DFT results

compound	space group	case	functional	remark	result
trigonal Zn2C	P-3m1, trigonal	-	HSE	doubtful: the cell is unstable against strain in DFT	C11 192.4 GPa; C12 28.31 GPa; C13 1.93 GPa; C33 46.59 GPa; C44 -21.80 GPa
rhombohedral AlGaN2	R-3m, rhombohedral	under uniaxial strain of +1.5% in the [0001] direction	LDA	-	atomic volume 8.8 Å3/atom
monoclinic NbS2	Cm, monoclinic	-	HSE06+D3(BJ)	-	atomic volume 18.1 Å3/atom
monoclinic Mo2SiGe	P2/m, monoclinic	-	optB88-vdW	-	calculated E_g 0.00 eV
orthorhombic In2AsSb	Pmm2, orthorhombic	-	optB86b-vdW	doubtful: it includes the strain energy of another functional's geometry	formation energy per atom -0.10 eV per atom
Ti4PdPt3Ge4	P-43m	-	BEEF-vdW	-	compression modulus 137 GPa
trigonal SrBa2Te3	P-3m1, trigonal	-	GGA-PBEsol	-	atomic volume 39.8 Å3/atom
hexagonal LiRbO2	P6_3/mmc, hexagonal	-	GGA-PBEsol	-	calculated E_g 1.47 eV
tetragonal CuAgPS4	I-4, tetragonal	under biaxial strain of -4.5% in the (001) plane	PET-OMAD-S (machine-learned potential)	-	lowest zone-center optical phonon frequency (negative if imaginary) 58.50 cm^-1
h-Al2Ti	-	-	GGA-PBEsol	-	EPC constant λ 0.191; mean free path of electrons at 300 K 10.91 nm
trigonal Cd2MgSb2	P-3m1, trigonal	-	r²SCAN+rVV10	-	calculated E_g 0.00 eV
paramontroseite VO2	Pnma	+5.4% shear strain between [001] and [100]	PET-OMat-S (machine-learned potential)	doubtful: it relaxed to a cell whose proportions differ from the given one's by over 8%	E_strained − E_unstrained 4.628 meV/atom; shear component of the stress tensor 2.372 GPa